Calculated properties

Pt at the coincidence interface of Ru(0001) with β-Si3N4(0001), one solute atom per 1.58 nm², matched at 25:3 surface cells, rotated by 30°, Si3N4 strained by 2.6% and 2.6% by PBEsol (remark: the same calculation in r2SCAN missed its lab check; an idealized interface, with no sites tried inside the Si3N4; the fracture surfaces are metastable) -> Rice-Wang change in work of separation per solute atom, solute on the Ru fracture surface (negative if embrittling) -0.08 eV
Zn at the Σ13 (431)[-111] symmetric tilt grain boundary in fcc Cu, one solute atom per 0.98 nm² by PBEsol (remark: only its sign in r2SCAN was checked against measurements) -> change in Griffith work of interfacial separation per solute atom (Rice-Wang, negative if embrittling), solute at the energetically preferred site on either fracture surface -0.19 eV